Simulation summary

* Si4O5N2 layer on the (001) surface of silicon, Si atom (bonded to 2 O at 1.64 to 1.69 Å and 2 N at 1.69 to 1.77 Å; bonded to the added N; 1.7 Å into the amorphous Si4O5N2 from the interface) at an O vacancy with added NH (charge 0; 0.2 Å into the amorphous Si4O5N2 from the interface) in a stack: HSE06 ΔSCF (remark: atoms' shifts narrowly missed their lab check; one small model of the interface; the frozen core made Si's shifts 12% too large in test molecules; includes this model's interface dipole) Si 2p core-level shift relative to the mean binding energy inside defect-free Si 3.51 eV
* fivefold site of GaF3(01-12), reaction Ga* + 3 F* + 3 Htfac(g) → Ga vacancy + Ga(tfac)3(g) + 3 HF(g) (tfac = trifluoroacetylacetonate) at a top Ga atom (originally bonded to 5 F), in-plane supercell area: 2.01 nm2: RPBE//r²SCAN+rVV10 (remark: r2SCAN+rVV10 missed its lab check on which materials etch) total reaction energy per atom removed 2.10 eV
* non-crystalline In–Ga–Zn oxide with [In]:[Ga]:[Zn] = 1:3:6, O atom (bonded to 2 In and 2 Zn; 2.92 Å from the defect) at an O vacancy holding two H (charge +2; as one H on metal and a hydroxyl; the missing O was bonded to 3 In and 1 Zn; nearest metals In at 2.2 Å, In at 2.4 Å, Zn at 2.5 Å, In at 3.1 Å and In at 3.2 Å): LAK on r²SCAN geometries (remark: such values missed their lab check; a learned potential made the glass) nuclear quadrupole coupling constant C_Q of ¹⁷O -2.55 MHz
* Si-H bond cleavage of cluster SiH(GeH3)2-H (SiGe model) by H2O(aq) helped by H3PO4, with 3 extra water molecules treated explicitly, 1 mol L⁻¹ etchant, direct pathway involving no adduct: ωB97M-V/SMD//B3LYP-D4 (remark: this method missed its lab check) gas-phase electronic energy component of the Gibbs free energy of activation at 25 °C 93.1 kJ mol⁻¹, implicit solvation contribution to the free energy barrier at 25 °C -4.5 kJ mol⁻¹, ZPE part of the Gibbs barrier (25 °C) -3.9 kJ mol⁻¹, thermal enthalpy contribution to the Gibbs free energy of activation at 25 °C -0.7 kJ mol⁻¹, contribution of the entropy of activation to ΔG‡ at 25 °C (−TΔS‡) 55.3 kJ mol⁻¹
* aqueous cleavage of the Ge-O bond of GeH2(GeH3)-OH (a cluster model of germanium) by HF with H3O⁺, reactants plus 3 explicit H2O, preformed etchant complex conc. 1 M, associative mechanism: LC-ωPBE-D3(BJ)/SMD//B3LYP-D4 (remark: this method missed its lab check; rough, as its top isn't a saddle) largest free energy barrier at 25 °C measured from the reactants or any preceding minimum 14.3 kJ mol⁻¹, decadic logarithm of the Eyring–Polanyi rate per bond in s⁻¹ at 25 °C with the pre-formed etchant complex at 1 mol dm⁻³ 10.3
* a-HfO2 (6.7 OH/nm²), surface Hf atom (bonded to 6 O, and to O of the adsorbate; 3.0 Å below the adsorbate-free surface's top heavy atom) beside intact adsorbed SO2, surface coverage 0.84 nm⁻²: HSE06 ΔSCF on r²SCAN+rVV10 geometries (remark: its lab check passed, but had no case like this; one small patch, and a learned potential made the glass; its calibration, in a metal, may not carry over; less sure for a transition metal in a compound) BE(Hf 4f7/2) relative to E_vac of the surface prior to adsorption (single-line experimental calibration) 20.93 eV
* Si4O5N2 in non-crystalline form, reaction Si-N + HBr → Si-Br + H-N of one molecule with one Si-N bond, molecule-free starting geometry, one bond chosen for a low-lying saddle point: length 1.62 Å, target Si attached to 4 N, departing N attached to 2 Si at 142° relative to the bond: r²SCAN+rVV10 (remark: a learned potential made the glass) Bader effective charge of the Si being attacked 3.09 e, Bader charge q(N) of the leaving atom -2.23 e
* Cu on Pt(111)-supported pseudomorphic bilayer Ag (one adatom): DFT-PBEsol (remark: the added element's arrangement is assumed) nearest-neighbor Ag distance at the lowest-energy site 2.51 Å, vertical distance above the outermost atom of the clean surface, at the minimum-energy site 1.90 Å, q_Bader at the most stable adsorption site 0.09 e, absolute Hirshfeld spin moment of the adatom at its most stable site 0.00 μB, hcp−fcc hollow-site energy difference 0.011 eV
* tungsten disulfide, W PKA, 2H phase, CN = 6 (S), 150-atom supercell, T = 0 K, r2SCAN+rVV10 lattice parameters, v₀ ∥ [-1 0.73 0.27 -0.02], 55° from a bond axis, miss distance 0.8 Å to the W atom 3.1 Å ahead, single MD trajectory, 51.4 eV PKA: PBEsol on r²SCAN geometries (remark: not checked against measurements) stored energy of the relaxed damage 13.18 eV
* bixbyite yttrium oxide, complex formed by a Hf-on-Y substitution and a N-on-O substitution, charge -1, spin 1/2, on the Y site with 6 O at a mean 2.28 Å, about C1 symmetry, nucleus: Y with 6 O at 2.24 to 2.36 Å, 3.8 Å from the atom with the most spin: hybrid DFT (HSE06) (remark: hardly checked against measurements for such a metal; the orbital term is left out, and may be large; the isotropic part lacks core polarization) isotropic part of the ⁸⁹Y hyperfine tensor -28.2 MHz, anisotropic ⁸⁹Y hyperfine parameter b (A∥ = a + 2b) -3.16 MHz
* β-silicon nitride (P6_3/m, No. 176), Rh-on-Si substitution, charge 0, spin 1/2, about Cs symmetry, nucleus: N with 2 Si at 1.73 Å and 1 Rh at 2.00 Å, 2.0 Å from the atom with the most spin: DD-PBE0 on HSE06 geometries a_iso(¹⁴N) 0.78 MHz, dipolar hyperfine coupling T of ¹⁴N (A∥ = A_iso + 2T) 3.51 MHz, e²Qq/h (¹⁴N) -3.27 MHz, atomic spin population (Voronoi partitioning) 0.055 electrons
* HfO2/GaN(0001) interface with a nearby oxygen vacancy, 4.7 Å into amorphous HfO2 from interface 2 (N face, (000-1), of GaN), site bonded to 3 Hf, EF at the GaN VBM, relative to O2 molecules: HISS (remark: one site in one model; not checked against measurements) formation energy of the defect with charge q = +1 3.08 eV, formation energy of the defect with charge q = 0 6.77 eV
* 4H-SiC (P63mc), Mg on Si's site next to P on C's site, on the quasi-cubic site of C and the quasi-cubic site of Si, net spin 3 μB at charge +2 and 2 μB at charge +1: hybrid DFT (HSE06) (remark: the spin is unsure; such barriers missed their lab check, and real ones can be far lower) ΔEb for hole capture, q = +1 (classical, from potential energy curves along the configuration coordinate) 0.06 eV, Marcus barrier for hole capture in charge state +1 0.06 eV
* NH2NH adsorbed on (111)-oriented rhodium after prior adsorption of 1.3 C₅H₅ groups per nm², periodic surface cell of 1.57 square nanometres: rev-vdW-DF2 net adsorbate charge (Bader partitioning of the electron density) -0.18 e, adsorption-induced work function shift Δφ -0.53 eV, ω_max of the adsorbate (harmonic) 3366 cm^-1
* clean iridium (111) surface, ordered monolayer of the carboxylic acid C8H8O2 (R-COOH → RCOO* + ½ H2, R = benzyl), packing density 5.24 molecules/nm², 2 per supercell: optB88-vdW on rev-vdW-DF2 geometries (remark: not checked against measurements; noisy by about 0.05 eV) surface work function prior to functionalisation 5.77 eV
* single Al adatom at a type-A step edge (square microfacet) of Pd(111): r²SCAN+rVV10 (remark: the adatom is metastable, as it's lower once it enters or rearranges the surface; the slab's magnetism may be an artefact) total-energy difference, adatom at the base of the step minus adatom on the terrace -1.098 eV
* bare Ta(110), ordered monolayer of the thiol C6HF5S (R-SH → RS* + ½ H2, R = pentafluorophenyl): BEEF-vdW on rev-vdW-DF2 geometries (remark: not checked against measurements; a small difference, which magnifies errors; at one density or more, a packing with broken molecules is lower, so the layer may not last) reaction energy per additional molecule as coverage goes from 3.72 to 4.35 nm⁻² (negative if favourable) -2.1 eV
* SiH3N(CH3)2 on Cl-covered, Si-terminated TiSi2(111) (C54 phase, Cl coverage 10.3 nm⁻²), periodic surface cell of 1.36 square nanometres: RPBE//rev-vdW-DF2 (remark: the same calculation in rev-vdW-DF2 missed its lab check on clean surfaces; the surface itself rearranges; the layer rearranges into a lower form than its reference; it may split as it lands; an adsorbed state may be short-lived; the layer has a lower arrangement that the search missed; may include a further rebuilding of the surface; it binds differently on the clean surface) coverage-induced change in adsorption energy from the clean surface (positive if weaker) 0.53 eV
* transition state for the gas-phase ligand-exchange reaction MoH2Cl2 + BH3 → MoH3Cl + BH2Cl, on the S = 1 surface: ωB97X-D3(BJ) imaginary-mode wavenumber (magnitude) 333 cm^-1, molybdenum–boron interatomic distance for the additional bond joining the reactants 2.36 Å, Mo-B MBO (additional reactant–reactant bond) 0.44, sum of Hirshfeld charges on the atoms of the first reactant -0.06 e, spin density summed over the first reactant's atoms 1.89
* (101) surface of α-cristobalite SiO2 with 4.9 Q³ silanols per nm², reaction Mg-O-H* + Zr(NMe2)4 → Mg-O-Zr(NMe2)3* + HNMe2 (next cycle's ligand exchange; following O-H* + MgCp2 → O-Mg(C5H5)* + CpH and then O-Mg(C5H5)* + H2O → O-Mg(OH)* + CpH; the grafted Mg is bonded to two O and one OH of the surface), computational cell spanning 1.63 nm^2: transition-state theory on RPBE//r²SCAN+rVV10 (remark: r2SCAN+rVV10 missed its lab check on barriers; a barrierless path may exist; a lower path may exist; the starting surface has a lower form) log10(k/s⁻¹) from the adsorbed state at 100 °C 6.5, log10(k/s⁻¹) from the adsorbed state at 200 °C 7.8, log10(k/s⁻¹) from the adsorbed state at 300 °C 8.6, log10(k/s⁻¹) from the adsorbed state at 400 °C 9.2
* La_Cu in a-Cu50Zr50, site-averaged: RPBE on r²SCAN geometries (remark: not checked against measurements; a learned potential made the glass) substitutional formation energy referenced to bulk La and bulk Cu 1.61 eV
* the reaction Ru(PhEt)(chd)* → Ru(cyclo[CH2CHCHCHCHCH])(PhEt)* + H* on Ru(10-15) precovered with 5.9 O per nm², 1.69 nm² cell, PhEt: ethylbenzene, chd: 1,3-cyclohexadiene: rev-vdW-DF2 (remark: this method missed its lab check on clean surfaces' barriers; the layer rearranges into a higher form than its reference, and a lower one may exist; the search may have missed a lower arrangement of the layer) apparent activation energy relative to the gas-phase reactant -3.15 eV, transition-state destabilisation relative to the clean surface, both energies referenced to the gas (positive = less stable) 2.10 eV
* a-Ga-Zn-O (cation ratio Ga:Zn = 1:5), Ga atom (bonded to 4 O; 2.53 Å from the defect) at interstitial H (charge +1; as a hydroxyl; nearest metals Zn at 2.5 Å, Ga at 2.5 Å, Zn at 2.5 Å, Zn at 2.6 Å and Zn at 2.7 Å): LAK on r²SCAN geometries (remark: such values missed their lab check; a learned potential made the glass) quadrupole interaction constant C_Q of the ⁷¹Ga nucleus 26.9 MHz
* reaction of Si(OH)2F-OH with H3PO4 in water that breaks the Si-O bond, associative attack at 1 molar etchant, with 3 more water molecules included explicitly: r²SCAN-D4/SMD//B3LYP-D4 (remark: this method missed its lab check) relative free energy ΔG of the adduct IM1 at 25 °C (separated reactants taken as zero) 13.7 kJ mol⁻¹
* HfSiO4 (I41/amd), B on Si's site next to interstitial H, charge +1, spin 1/2, about C1 symmetry, nucleus: O with 1 B at 1.42 Å and 2 Hf at 2.15 to 2.22 Å, 2.49 Å from the atom with the most spin: r²SCAN on HSE06 geometries ¹⁷O NQCC -3.63 MHz, atomic spin population (Voronoi partitioning) 0.061 electrons
* clean Si(001)-(2×1) under +3.0% biaxial strain, reaction N (adatom) + Si (top layer) → N (top layer) + Si (adatom) (incorporation of an adatom), 2.51 nm² simulation cell: RPBE//r²SCAN+rVV10 (remark: not checked against measurements; a bare dimer is flat rather than buckled in some state; its electronic state is in doubt; on this stretched face a flat dimer may be lower) ΔE_inc (negative if favourable) 0.26 eV
* clean Cu(111) + 6.1 O/nm², recoil ejection of CuO from the surface, recoil of 7.654 eV along the outward normal given to the entire CuO group with the ligands it shares with neighbours, 9 Cu–Cu and 2 O–Cu surface bonds, Cu 1.13 Å beneath the top atom, cell area 0.66 nm², 0 K, one trajectory: r²SCAN molecular dynamics increase in potential energy at t = 13.5 fs 1.01 eV, increase in potential energy at t = 26.33 fs 1.82 eV, increase in potential energy at t = 42.09 fs 2.07 eV, increase in potential energy at t = 61.57 fs 3.36 eV, increase in potential energy at t = 80.65 fs 3.42 eV, increase in potential energy at t = 98.5 fs 4.34 eV
* titanium (P6_3/mmc, No. 194), Zn_i diffusion: PBEsol on r²SCAN geometries (remark: not checked against measurements) solution energy at the highest saddle point, relative to bulk Zn 2.38 eV, energy cost of the true interstitial over the most stable form, where it replaces a host atom on its site 0.48 eV
* C (Fd-3m), Mg on C's site next to S on C's site, charge -1, spin 1/2, about Cs symmetry, nucleus: Mg with 9 C at 1.80 to 2.34 Å and 1 S at 2.12 Å, part of the defect, 2.12 Å from the atom with the most spin: r²SCAN on HSE06 geometries (remark: this charge is never the stable one; probably depends on the cell's size) ²⁵Mg quadrupolar coupling constant CQ 32.3 MHz, atomic spin population (Voronoi partitioning) 0.001 electrons
* [Cu(C2H3O3)(H2O)] species in an aqueous medium, distorted T-shaped, singlet, ligand bound by 1 alcohol OH and 1 carboxyl O, protonated at coordinated alcohol O; ligand, in any protonation state: glycolate: ωB97M-V/SMD//B3LYP-D4 with no outer waters q_IAO(Cu) 0.74 e, intrinsic atomic orbital charge on the glycolate ligand -0.84 e, q_IAO(H2O ligand) 0.10 e, net atomic charge of the most positive H from IAO population analysis 0.444 e
* aqueous oxidation of the Si-C bond in SiF3-CH2SiH3, a cluster model of SiC or SiCO, by H2SO5, 3 additional explicit water molecules, 1 M preassociated etchant, stepwise oxidation: ωB97M-V/SMD//B3LYP-D4 (remark: this method missed its lab check; the change with temperature is unreliable; B3LYP-D4 and ωB97M-V disagree, so the saddle may be misplaced; probably too high, as this functional overestimates saddles with a long O-O bond) largest free energy barrier at 80 °C measured from the reactants or any preceding minimum 159.8 kJ mol⁻¹, decadic logarithm of the Eyring–Polanyi rate per bond in s⁻¹ at 80 °C with the pre-formed etchant complex at 1 mol dm⁻³ -10.8, largest free energy barrier at 130 °C measured from the reactants or any preceding minimum 170.0 kJ mol⁻¹, decadic logarithm of the Eyring–Polanyi rate per bond in s⁻¹ at 130 °C with the pre-formed etchant complex at 1 mol dm⁻³ -9.1
* a-Ga-Zn-O (cation ratio Ga:Zn = 2:1), Zn atom (bonded to 4 O; 3.74 Å from the defect) at an O vacancy (charge 0; the missing O was bonded to 2 Ga and 2 Zn; nearest metals Zn at 1.6 Å, Zn at 1.6 Å, Ga at 1.9 Å, Ga at 2.5 Å and Ga at 3.5 Å): DFT (r2SCAN) (remark: such values missed their lab check; a learned potential made the glass) electric quadrupole interaction constant C_Q(⁶⁷Zn) 13.5 MHz, quadrupolar asymmetry parameter ηQ 0.85